{"compound": "wurtzite ZnSe", "space_group": "P63mc", "system": "ε_biax = -0.75% in the (0001) plane", "method": "GGA-PBEsol", "strain normal to the (0001) plane [%]": 0.466}